DFT results

crystal, space group, system, functional, result
Li2SrTa2Te7, #139, -, DFT-PBE, volume 29 Å³/atom
Al10MoW, #149, "+2% biaxial strain in the (10-10) plane, other dimensions held", SevenNet-l3i5 (machine-learned potential), "energy relative to the unstrained cell 10.29 meV/atom; mean in-plane stress, positive in tension 5.062 GPa"